DFT results

Ga4BSb5 (R3m) by SevenNet-0 (machine-learned potential) → heat of formation 0.1 eV per atom
PbCl4 (I-42m) by SCAN+rVV10 → heat of formation -0.8 eV per atom